Calculations on a (001)-oriented surface of CdGeSe$_4$Tl$_2$ [I-42m] (10.0 Å film) with HSE06 yield an ionization energy of 5.57 eV.
Calculations on the (110) surface of Pb5SSe4 [I4/m] (13.6 Å film) with rSCAN (remark: doubtful: it includes the strain energy of another functional's geometry) yield a specific surface energy of 0.30 J/m^2.
Calculations on a neutral Se-site vacancy (V$_{Se}$) (site 7 of 8) in PtSe$_8$SnTa$_2$ [P3m1] (36-atom cell) with r2SCAN yield an average DOS within approximately ±0.4 eV of the Fermi level of 0.294 states/eV per atom.
With r2SCAN, we obtain for Ga at the Ge position (Ga$_{Ge}$) (next to 1 C) in C$_5$Ge$_2$Si$_3$ [P1] (1 in 8) an average DOS within approximately ±0.4 eV of the Fermi level of 0.081 states/eV per atom.
With PBEsol, we obtain for the (11-20) surface of Ru3RhCo3 [R3m] (5.2 Å film) a specific surface energy of 2.95 J/m^2.
With PBEsol, we obtain for Ba$_5$SSe$_4$ [Immm] a cell volume per atom of 34.4 Å³ per atom.
Calculations on Co$_2$Ni$_4$Zr [I4/mmm] with BEEF-vdW (remark: doubtful: it includes the strain energy of another functional's geometry) yield an E$_f$ of -0.18 eV per atom.
Calculations on Sr2MgS3 [P-3m1] with HSE06 yield a calculated E$_{gap}$ of 3.45 eV.